Computed values

At the DFT-r2SCAN level, Zn5Co5La2 (Pmmm, #47) shows a number of 5d electrons per lanthanum atom in filled states of 2.9, an occupied La 5d band center relative to the Fermi level of -2.52 eV, a number of 4f electrons per lanthanum atom in filled states of 0.2, an occupied La 4f band center relative to the Fermi level of -1.63 eV, a number of 3d electrons per cobalt atom in filled states of 7.8 and an occupied Co 3d band center relative to the Fermi level of -2.36 eV.
At the DFT-r2SCAN level, Au2Mg3Ca2 (C2/m, #12) shows a number of 5d electrons per gold atom in filled states of 9.8 and an occupied Au 5d band center relative to the Fermi level of -5.00 eV.
At the DFT-r2SCAN level, PdNi4CeH7 (F-43m, #216) shows a number of 5d electrons per cerium atom in filled states of 2.1, an occupied Ce 5d band center relative to the Fermi level of -4.00 eV, a number of 4f electrons per cerium atom in filled states of 1.2, an occupied Ce 4f band center relative to the Fermi level of -0.34 eV, a number of 3d electrons per nickel atom in filled states of 8.9 and an occupied Ni 3d band center relative to the Fermi level of -2.00 eV.
According to DFT-r2SCAN, Mn4GeSe8 (F-43m, #216) has a number of 3d electrons per manganese atom in filled states of 5.3, an occupied Mn 3d band center relative to the Fermi level of -3.67 eV, a number of 4s electrons per germanium atom in filled states of 1.5, an occupied Ge 4s band center relative to the Fermi level of -9.20 eV, a number of 4p electrons per germanium atom in filled states of 2.1 and a number of 4p electrons per selenium atom in filled states of 4.6.